At the r²SCAN level, the 11 non-hydroxyl O atoms (those within 4 Å of the defect) at interstitial H (charge +1; as a hydroxyl; nearest metals In at 2.4 Å, In at 2.6 Å, Zn at 2.8 Å, Zn at 2.8 Å and Ga at 2.8 Å) in amorphous InGaZnO4 cooled from the melt at 270 K/ps (remark: not checked against measurements; a learned potential made the glass; without the cell's charged background, about 0.2 eV higher per unit of positive charge) shows a mean O 1s binding energy shift in the initial-state approximation, relative to the same atoms without the defect of 0.20 eV.